First-principles data

Task: estimate the r²SCAN result for LaRhPdSnSb (P4/nmm).
Answer: per-atom electron population of the occupied La(5d) states 2.1, barycentre of the filled part of the La 5d band referenced to the Fermi energy -2.24 eV, per-atom electron population of the occupied La(4f) states 0.2, barycentre of the filled part of the La 4f band referenced to the Fermi energy -1.68 eV, per-atom electron population of the occupied Rh(4d) states 8.5 and barycentre of the filled part of the Rh 4d band referenced to the Fermi energy -2.44 eV

Task: estimate the r²SCAN result for Sc2HfAuN (P4/mmm).
Answer: per-atom electron population of the occupied Sc(3d) states 1.8, barycentre of the filled part of the Sc 3d band referenced to the Fermi energy -2.03 eV, per-atom electron population of the occupied Hf(5d) states 2.8, barycentre of the filled part of the Hf 5d band referenced to the Fermi energy -2.23 eV, per-atom electron population of the occupied Au(5d) states 9.5 and barycentre of the filled part of the Au 5d band referenced to the Fermi energy -4.60 eV

Task: estimate the r²SCAN result for scolecite (CaAl2Si3O10·3H2O).
Answer: per-atom electron population of the occupied O(2p) states 5.2 and occupied O 2p band centre relative to the VBM -2.42 eV

Q: What does r2SCAN+rVV10 give for Y6PTe3S2 (C2/m, No. 12)?
A: The per-atom electron population of the occupied Y(4d) states is 2.2, the per-atom electron population of the occupied P(3p) states is 3.9, the barycentre of the filled part of the P 3p band referenced to the Fermi energy is -3.63 eV, the per-atom electron population of the occupied Te(5s) states is 1.6, the barycentre of the filled part of the Te 5s band referenced to the Fermi energy is -12.42 eV and the per-atom electron population of the occupied Te(5p) states is 4.6.